Calculations on *Si$_{2}$H$_{6}$ → *SiH$_{3}$SiH$_{2}$ + *H on Mo(321) predosed with fluorine to 10.8 atoms nm⁻² (slab cell with a surface area of 1.11 nm²) with RPBE//rev-vdW-DF2 (remark: an adsorbate has partly split; an adsorbed state may be short-lived; it may split as it lands; the saddle is mainly another motion than the bond's breaking; the reactant is unbound in this method, so this means little) yield an E$_{a}$ from the adsorbed reactant of 0.09 eV.